{"compound": "Mn5Si3-type Y5Si3", "system": "Zn at the Si position, 1 in 12", "method": "LDA", "electronic DOS in a window of about ±0.4 eV centered on the Fermi energy [states/eV per atom]": 0.751}
{"compound": "Hf5RhSb2", "space_group": "I4/mcm", "system": "(101) surface plane, 7.3 Å film", "method": "HSE", "electronic DOS in a window of about ±0.2 eV centered on the Fermi energy [states/eV per atom]": 0.585}
{"compound": "BaNiSn2", "space_group": "R-3m", "method": "r²SCAN", "volume per atom [Å³/atom]": 27.1}
{"compound": "ordered LaP0.5As0.5", "space_group": "P4/mmm", "system": "neutral P self-interstitial, 32-atom cell", "method": "GGA-PBEsol", "electronic DOS in a window of about ±0.4 eV centered on the Fermi energy [states/eV per atom]": 0.213}